With DD-PBE0 on HSE06 geometries, we obtain for Mn replacing Ga paired with O replacing N in wurtzite gallium nitride (charge 0, spin 5/2, about Cs symmetry, nucleus: Ga with 4 N at 1.92 to 1.96 Å, 3.17 Å from the atom with the most spin, mean of 2 alike) a CQ(⁶⁹Ga) of -9.16 MHz and a Voronoi atomic spin population ρ of 0.008 electrons.
Calculations on the reaction CH3NC(CH3)NCH2O* → CH3NC(CH3)NCH2* + O* on Cu(111) with harmonic transition-state theory on optB88-vdW//rev-vdW-DF2 (remark: the same calculation in rev-vdW-DF2 missed its lab check on barriers) yield a log10 of the forward rate coefficient in s⁻¹ at 200 °C of 3.2, a log10 of the forward rate coefficient in s⁻¹ at 300 °C of 4.9, a log10 of the forward rate coefficient in s⁻¹ at 400 °C of 6.1 and a log10 of the site-normalized backward rate constant in s⁻¹ at unit coverages, 300 °C of 10.6.
Calculations on an O atom (bonded to 1 In, 1 Ga and 2 Zn; 2.93 Å from the defect) at interstitial H (charge +1; as a hydroxyl; nearest metals Zn at 2.4 Å, In at 2.6 Å, In at 2.7 Å, Zn at 2.9 Å and Zn at 3.0 Å) in a-InGaZnO (In:Ga:Zn = 1:1:2) with LAK on r2SCAN geometries (remark: such values missed their lab check; a learned potential made the glass) yield a NQCC C_Q for ¹⁷O of 4.36 MHz.
Calculations on a shorted capacitor of wurtzite Ga0.67Sc0.33N (0001) between Al-ended NiAl(001) electrodes (8 cation planes thick, ordered alloy with zigzag chains of the rarer cation, CsCl-type NiAl strained to fit the film, abrupt single-domain model) with PBEsol on r2SCAN+rVV10 geometries (remark: the same calculation in HSE06 missed its lab check) yield an EC − EF at the interface that the polarisation points away from of 0.66 eV, a φBn at the interface where P points from the film into the electrode of 1.59 eV, a Schottky barrier for holes ΦBp (P away from the contact) of 2.40 eV and a Φp (P pointing toward the interface) of 1.48 eV.
Calculations on the reaction Ti(CH3)2Cp2* → Ti(CH3)Cp2* + CH3* on Si-terminated C54-TiSi2(111) precovered with 7.7 CH3 per nm² (1.82 nm² cell) with RPBE//rev-vdW-DF2 (remark: the surface itself rearranges; the reactant is unbound in this method, so this means little) yield an intrinsic activation energy of the surface step, from the adsorbed reactant of 1.59 eV.
With PBEsol on HSE06 geometries, we obtain for S replacing O in rock salt magnesium oxide (charge +1, spin 1/2, about D2h symmetry, nucleus: O with 6 Mg at 2.11 to 2.18 Å, 2.92 Å from the atom with the most spin, mean of 2 alike) an isotropic hyperfine parameter a for ¹⁷O of -10.6 MHz, an anisotropic part b of the ¹⁷O hyperfine interaction (A∥ = a_iso + 2b) of -19.1 MHz, a ¹⁷O CQ of -1.83 MHz and a Voronoi atomic spin population ρ of 0.123 electrons.
Calculations on the reactant complex of the gas-phase protolysis Ti(NH2)CpCl2 + NH3 → Ti(NH2)2CpCl + HCl (singlet) with ωB97X-D3(BJ) yield an entropy change from the isolated reactants at 298 K and 1 bar of -150.0 J/(mol K) and a Hirshfeld partial charge summed over the first reactant's atoms of -0.24 e.
Calculations on the recoil ejection of MoF2 from the surface of initially adsorbate-free Mo(110) slab with F added at an areal density of 4.8 nm⁻² (kick along the outward normal to the group MoF2 as a whole with ligands that it shared with its neighbours, which has 10 Mo-Mo and 4 F-Mo bonds to the surface and whose Mo lies 1.37 Å below the highest atom, 0.84 nm² cell at 0 K, one trajectory after a recoil of 10.04 eV) with r2SCAN molecular dynamics yield a PE gain (t = 161.02 fs) of 8.05 eV and a PE gain (t = 203.51 fs) of 8.49 eV.
With HSE06 hybrid DFT, we obtain for Co replacing Al in alpha-aluminum oxide (charge +1, spin 1/2, about C3 symmetry, nucleus: O with 3 Al at 1.88 to 2.01 Å and 1 Co at 1.90 Å, 1.9 Å from the atom with the most spin, mean of 3 alike) a principal component of A(¹⁷O) with the smallest absolute value of -3.02 MHz, an oxygen-17 hyperfine interaction tensor eigenvalue with the middle absolute value of -9.33 MHz, a ¹⁷O principal hyperfine coupling constant (largest in magnitude) of 12.5 MHz and a core-polarization contribution to the ¹⁷O isotropic hyperfine coupling constant of -3.98 MHz.
With DFT (PBEsol), we obtain for the band of the Si-O stretch of OH bonded to Si (mixed with the motion of the slab's own bonds; the higher in wavenumber of 2 such; 2 modes per cell) at the reacting site after the step O-SiMe3* + AlMe3 → O-AlMe2* + SiMe4 (earlier: SiMe3(NMe2) binds at O-H and loses NMe2 as HNMe2) on hydroxylated α-cristobalite SiO2(101) (single silanols, 4.9 OH/nm²) (1.6 nm² cell) (remark: such values missed their lab check in r2SCAN+rVV10; the product may have lower forms) a harmonic band position averaged over modes with intensities as weights of 962 cm^-1.
Calculations on interstitial S in titanium (Ti) (P63/mmc) (most stable site, S next to 6 Ti, S taken from H2S with release of H2) with r2SCAN meta-GGA (remark: not checked against measurements) yield a heat of solution without zero-point correction of -1.85 eV and an E_sol (with ZPE) of -1.92 eV.
Calculations on an O atom (bonded to 4 In; 2.65 Å from the defect) at an O vacancy with one H 2.8 Å away (charge -1; as H on metal; the missing O was bonded to 4 In; the metals nearest to the vacant site are In at 1.8 Å, In at 2.1 Å, In at 2.1 Å, In at 2.6 Å and In at 3.7 Å) in amorphous In2O3 with LAK on r2SCAN geometries (remark: such values missed their lab check; a learned potential made the glass; it may ionize in a larger cell; metals trap two of the electrons, and in HSE06 such forms are almost never as stable as charge +1; the sign means little, as η is near 1) yield a NQCC C_Q for ¹⁷O of -2.41 MHz.
Calculations on Si2Cl6* dissociation to SiCl2SiCl3* + Cl* on the (111) face of Si-terminated CoSi2 carrying 3.6 CO per nm² (1.12 nm² cell) with r2SCAN+rVV10//rev-vdW-DF2 (remark: the same calculation in rev-vdW-DF2 missed its lab check on clean surfaces' barriers) yield an intrinsic activation energy of the surface step, from the adsorbed reactant of 1.42 eV, a TS energy vs. gas-phase reactant of 0.78 eV and a ΔEa,app (covered − clean), with gas-phase reference states of 0.46 eV.
With r2SCAN meta-GGA, we obtain for a Zn atom (bonded to 4 O; 3.78 Å from the defect) at an O vacancy (charge 0; the missing O was bonded to 2 In and 2 Zn; nearest metals In at 1.7 Å, Zn at 1.9 Å, Zn at 2.1 Å, In at 2.9 Å and Zn at 3.2 Å) in amorphous In-Zn mixed oxide with a molar In-to-Zn ratio of 1:5 (remark: such values missed their lab check; a learned potential made the glass; it may ionize in a larger cell) a ⁶⁷Zn quadrupolar coupling constant C_Q of -13.8 MHz and a quadrupole asymmetry parameter η of 0.31.
Calculations on gaseous Pt(CO)2(NMe3) (name: dicarbonyl(trimethylamine)platinum) with ωB97X-D3(BJ) yield an energy of zero-point vibrations of 3.791 eV.
With LAK on r2SCAN geometries, we obtain for an O atom (of a hydroxyl; neighbours Ga at 1.85 Å (which has 4 O), Zn at 2.00 Å (4 O); H at 0.974 Å; 0.97 Å from the defect) at interstitial H (charge +1; as a hydroxyl; nearest metals Ga at 2.4 Å, Zn at 2.5 Å, Ga at 3.2 Å, Ga at 3.3 Å and In at 3.4 Å) in amorphous InGaZnO4 (cooled at 270 K/ps) (remark: such values missed their lab check; a learned potential made the glass) a NQCC C_Q for ¹⁷O of -6.53 MHz and a quadrupole asymmetry parameter η of 0.49.
Calculations on a threefold-coordinated Si atom with one dangling bond and three O neighbours, near the interface between SiO2 and Si0.75Ge0.25(110) strained to the Si lattice (4.3 Å into the amorphous SiO2 from interface 2, total charge 0, reaction: Si-H + H2O → Si-OH + H2) with HSE06 hybrid DFT (remark: one path at one site in one model; may include a change elsewhere in the stack; not checked against measurements) yield a forward activation energy of 0.89 eV, an activation energy for the reverse reaction, Ea,r of 2.09 eV and a ΔE_rxn of -1.20 eV.
With ωB97M-V/SMD//B3LYP-D4, we obtain for Si–N bond cleavage by F⁻ in the silicon nitride cluster model SiF3-NHSiH3 in aqueous solution (4 further explicit waters, etchant at 1 mol/L, associative path) (remark: this method missed its lab check) a relative Gibbs energy of the pre-reactive complex (25 °C, separated reactants as zero) of 16.3 kJ/mol, a ΔG_TS1 relative to the sum of the isolated reactants (Si–F bond making, T = 25 °C) of 21.7 kJ/mol, a free-energy difference at 25 °C (first intermediate, an adduct, minus separated reactants) of -36.9 kJ/mol, a Gibbs energy at 25 °C of the second transition state, where the silicon–oxygen bond forms, referenced to infinitely separated reactants of -5.8 kJ/mol, a relative free energy at 25 °C of the adduct formed as the second intermediate, with the sum of the isolated reactants set to zero of -8.2 kJ/mol and a Gibbs energy ΔG of transition state 3 (involving 2 hydrogen transfers) at 25 °C referenced to the reactants at infinite separation of 8.9 kJ/mol.
Calculations on the initially bare rutile TiO2(110) surface at HBr coverage of 5.2 nm⁻² (1.15 nm² cell) with r2SCAN+rVV10 (remark: a rebuilt layer, which a real surface needn't reach; from a provisional projection; sensitive to the slab's thickness) yield a mean ICOHP of the intact O–Ti back bonds after modification, for surface O bonded to 1 added H of -3.99 eV.
Calculations on Si(OH)2F–GeH3 in aqueous solution (before any attack on the bond shown by the dash) with B3LYP-D4/C-PCM yield a Si(central)–Ge(leaving) bond length of 2.380 Å.
With HSE06 hybrid DFT, we obtain for W replacing Hf paired with a native O interstitial in monoclinic hafnia (charge +1, spin 1/2, about C1 symmetry, nucleus: W with 7 O at 1.87 to 2.29 Å, part of the defect, 3.72 Å from the atom with the most spin) (remark: transition-metal guests' couplings missed their lab check; this charge is never the stable one; the PAW potential made test molecules' isotropic parts too large; the isotropic part lacks core polarization; in a test radical the isotropic part was over 25% off the all-electron value) an isotropic component of the ¹⁸³W hyperfine interaction of -0.74 MHz.
With LAK on r2SCAN geometries, we obtain for an O atom (bonded to 3 In and 1 Ga; 3.01 Å from the defect) at interstitial H (charge +1; as a hydroxyl; nearest metals In at 2.5 Å, In at 2.5 Å, Ga at 2.5 Å, Ga at 2.5 Å and In at 2.9 Å) in amorphous In-Ga-Zn oxide (In:Ga:Zn = 2:1:1) (remark: such values missed their lab check; a learned potential made the glass) a NQCC C_Q for ¹⁷O of -4.30 MHz.
With r2SCAN meta-GGA, we obtain for an O atom (bonded to 3 Ga; 3.23 Å from the defect) at an O vacancy holding one H (charge -1; as H on metal; the missing O was bonded to 2 Ga and 2 Zn; nearest metals Zn at 1.6 Å, Ga at 1.8 Å, Ga at 2.1 Å, Zn at 2.2 Å and Ga at 3.2 Å) in amorphous Ga-Zn mixed oxide with a molar Ga-to-Zn ratio of 5:1 (remark: not checked against measurements; a learned potential made the glass; metals trap two of the electrons; without the cell's charged background, about 0.2 eV higher per unit of positive charge; with the core hole its sign may differ) an O 1s binding energy shift without final-state effects, relative to the O average in the defect-free film of -0.28 eV and an O 1s binding energy shift in the initial-state approximation, relative to the same atom without the defect of -0.19 eV.
Calculations on an O atom (bonded to 1 In, 1 Ga and 1 Zn; 3.83 Å from the defect) at an O vacancy (charge +2; the missing O was bonded to 2 In and 2 Zn; nearest metals Zn at 2.1 Å, In at 2.2 Å, In at 2.6 Å, Zn at 2.8 Å and Zn at 3.1 Å) in a-InGaZnO (In:Ga:Zn = 5:1:6) with r2SCAN meta-GGA (remark: such values missed their lab check; a learned potential made the glass) yield a NQCC C_Q for ¹⁷O of 5.01 MHz and a quadrupole asymmetry parameter η of 0.43.